Task: estimate the r2SCAN+rVV10 result for a surface O atom (bonded to H and Al, and to Hf of the adsorbate; donating an H bond to Cl; 0.6 Å below the adsorbate-free surface's top heavy atom) beside intact adsorbed HfCp2Cl2 on Al$_2$O$_3$ (amorphous, 7.2 surface OH per nm²) (coverage 0.90 per nm²) (remark: one small patch, and a learned potential made the glass; the surface is metastable, as it has a lower form).
Answer: bond length O-H 0.97 Å, bond length O-Al 1.86 Å, bond length O-Hf (to the adsorbate) 2.14 Å and hydrogen-bond length from H to its acceptor (donated to Cl) 2.16 Å

Q: What does r2SCAN+rVV10 give for a surface O atom (bonded to H and Si, and to Hf of the adsorbate; donating an H bond to O; 0.9 Å below the adsorbate-free surface's top heavy atom) beside reacted Hf(NEtMe)4 (turned into C12H33HfN4 (with H from the slab, on O)) on SiO$_2$ (amorphous, 4.1 surface OH per nm²) (coverage 0.69 per nm²) (remark: one small patch, and a learned potential made the glass; the surface is metastable, as it has a lower form; other products may be lower)?
A: The bond length O-H is 0.98 Å, the bond length O-Si is 1.64 Å, the bond length O-Hf (to the adsorbate) is 2.47 Å and the hydrogen-bond length from H to its acceptor (donated to O) is 1.85 Å.

Task: estimate the r2SCAN+rVV10 result for a surface O atom (bonded to H and 2 Hf, and to Hf of the adsorbate; 0.1 Å above the adsorbate-free surface's top heavy atom) beside the adsorbed product of the step O-H* + HfCl4 → O-HfCl3* + HCl on hydroxylated monoclinic HfO2(001), with 7.6 bridging OH per nm² (coverage 0.95 per nm²) (remark: the product may have lower forms).
Answer: bond length O-H 0.97 Å, shortest bond length O-Hf 2.21 Å, longest bond length O-Hf 2.37 Å and bond length O-Hf (to the adsorbate) 2.14 Å

Q: What does r2SCAN+rVV10 give for an O atom (bonded to H and C, and to Mg of the surface; donating an H bond to O) of intact adsorbed EtOH on bare (100) face of MgO (coverage 0.71 per nm²)?
A: The bond length O-H is 0.99 Å, the bond length O-C is 1.43 Å, the bond length O-Mg (to the surface) is 2.18 Å, the hydrogen-bond length from H to its acceptor (donated to O) is 1.76 Å and the height above the adsorbate-free surface's top heavy atom is 2.1 Å.

Q: What does r2SCAN+rVV10 give for a surface O atom (bonded to H and Zn, and to Zn of the adsorbate; 0.6 Å above the adsorbate-free surface's top heavy atom) beside the adsorbed product of the step O-ZnEt* + O3 → O-Zn(OOOEt)* (earlier: ZnEt2 binds at O-H and loses Et as C2H6) on hydroxylated wurtzite ZnO(0001) with a bridging OH density of 5.6 × 10¹⁴ cm⁻² (coverage 0.92 per nm²) (remark: the slab has an unscreened polarization field; the product may have lower forms)?
A: The bond length O-H is 0.96 Å, the bond length O-Zn is 2.00 Å and the bond length O-Zn (to the adsorbate) is 1.98 Å.

Task: estimate the r2SCAN+rVV10 result for an O atom (bonded to H and C, and to Rh of the surface) of intact adsorbed EtOH on bare Rh(111) (coverage 1.01 per nm²).
Answer: bond length O-H 0.97 Å, bond length O-C 1.45 Å, bond length O-Rh (to the surface) 2.23 Å and height above the adsorbate-free surface's top heavy atom 2.3 Å